{"compound": "monoclinic Zr2Ni2GeSi3", "space_group": "#6", "method": "WC", "remark": "doubtful: it includes the strain energy of another functional's geometry", "E_f [eV atom⁻¹]": -0.46}
{"compound": "51R-SiC", "space_group": "#160", "system": "+1.5% uniaxial strain along [0001], other dimensions held", "method": "GGA-PBEsol", "total energy per atom referenced to zero strain [meV/atom]": 3.869, "uniaxial normal stress (compression negative) [GPa]": 7.908}
{"compound": "MgCdZn2O4", "space_group": "Amm2", "system": "+1% uniaxial strain along [100]", "method": "MACE-MPA-0 (machine-learned potential)", "total energy per atom referenced to zero strain [meV/atom]": 0.419, "uniaxial normal stress (compression negative) [GPa]": 0.956}
{"compound": "trigonal SnPt2S6", "space_group": "#162", "system": "-1% biaxial strain in the (0001) plane", "method": "HSE06@PBE", "theoretical E_gap [eV]": 1.68}
{"compound": "cubic CsPbBr3", "space_group": "Pm-3m", "system": "+1.5% shear strain between [001] and [110]", "method": "GGA-PBE", "theoretical E_gap [eV]": 1.77}
{"compound": "tetragonal NaLiI6O16", "space_group": "#81", "system": "+1.6% biaxial strain in the (100) plane", "method": "DFT-LDA", "remark": "doubtful: the cells may differ in a second way, such as a distortion that only some of them made, so their differences needn't come from the stated change", "theoretical Eg^dir [eV]": 3.027}
{"compound": "rhombohedral CdZnSeTe", "space_group": "#160", "system": "-1.6% biaxial strain in the (0001) plane", "method": "Stillinger-Weber (force field)", "remark": "without LO-TO splitting", "top zone-centre optical mode [cm^-1]": 302}
{"compound": "cubic OsO3", "space_group": "#221", "method": "r²SCAN", "bulk modulus [GPa]": 249}
{"compound": "NbGeSb", "space_group": "P4/nmm", "system": "-1.5% uniaxial strain along [110]", "method": "AM05", "D(E) averaged from about 0.2 eV below to about 0.2 eV above EF [states/eV per atom]": 0.245}
{"compound": "β-TeO3", "method": "GGA-PBE", "remark": "without LO-TO splitting", "top zone-centre optical mode [cm^-1]": 651}
{"compound": "orthorhombic YInGaN3", "space_group": "#44", "system": "on the lattice of YInAlN3", "method": "GGA-PBE", "⟨dNN⟩ [angstrom]": 2.207, "average nearest-neighbor distance at the 6-coordinate Ga site [angstrom]": 2.233}
{"compound": "Ni4CuAl5", "space_group": "P4/m", "method": "r²SCAN", "remark": "doubtful: the average over energy may be far from the value at the Fermi level itself, and can even change the other way", "D(E) averaged from about 0.2 eV below to about 0.2 eV above EF [states/eV per atom]": 0.337}
{"compound": "orthorhombic Sb2O3", "space_group": "#56", "system": "+4.5% biaxial strain in the (001) plane, other dimensions held", "method": "GGA-PBEsol", "⟨dNN⟩ [angstrom]": 2.016, "shortest center-to-vertex distance in the Sb coordination polyhedron [angstrom]": 2.004, "longest Sb–neighbour distance in the first coordination sphere [angstrom]": 2.063}
{"compound": "CdI2-type MgI2", "system": "+2.25% shear strain between [1-100] and [11-20]", "method": "PBE+D3(BJ)", "⟨dNN⟩ [angstrom]": 2.895, "shortest center-to-vertex distance in the I coordination polyhedron [angstrom]": 2.895, "longest I–neighbour distance in the first coordination sphere [angstrom]": 2.927}
{"compound": "RhCo", "space_group": "R-3m", "method": "vdW-DF-cx", "D(E) averaged from about 0.2 eV below to about 0.2 eV above EF [states/eV per atom]": 1.553, "average Fermi velocity [10⁵ m/s]": 3.429, "spin polarisation of the electronic states near the Fermi level [%]": -25.35, "largest on-site spin moment [Bohr magnetons]": 1.799}
{"compound": "HfZrN2", "space_group": "P4/mmm", "system": "+1.6% biaxial strain in the (001) plane", "method": "DFT-LDA", "D(E) averaged from about 0.2 eV below to about 0.2 eV above EF [states/eV per atom]": 0.317, "average Fermi velocity [10⁵ m/s]": 9.949}
{"compound": "rhombohedral Sc2MnFeO6", "space_group": "#146", "method": "rev-vdW-DF2+U", "magnetization M [Bohr magnetons per atom]": 0.10}
{"compound": "fcc In", "method": "GGA-PBEsol", "D(E) averaged from about 0.2 eV below to about 0.2 eV above EF [states/eV per atom]": 0.485}
{"compound": "orthorhombic TaNb3AsP3", "space_group": "#25", "system": "+0.75% uniaxial strain along [100]", "method": "GGA-PBEsol", "cell volume per atom [Å3/atom]": 16.0}
{"compound": "trigonal ZnHgSeTe", "space_group": "#156", "method": "SevenNet-0 (machine-learned potential)", "elastic constant C44 [GPa]": 11.43, "VRH Poisson's ratio": 0.369, "longitudinal sound velocity vl (polycrystalline) [km s⁻¹]": 3.015, "polycrystalline transverse sound velocity [km s⁻¹]": 1.375, "θD from the mean sound velocity [K]": 148.1}
{"compound": "hexagonal GeSiO4", "space_group": "#186", "method": "SevenNet-l3i5 (machine-learned potential)", "cell volume per atom [Å3/atom]": 19.1}
{"compound": "orthorhombic Ba2ZrTiO6", "space_group": "#38", "method": "GGA-PBE", "theoretical Eg^dir [eV]": 3.175}
{"compound": "monoclinic SnGe6Si3", "space_group": "#8", "method": "GGA-PBEsol", "cell volume per atom [Å3/atom]": 22.9}
{"compound": "MgGePBi", "space_group": "R3m", "system": "-1.6% uniaxial strain along [1-100]", "method": "GGA-PBE", "average Fermi velocity [10⁵ m/s]": 7.706, "total energy per atom referenced to zero strain [meV/atom]": 1.977}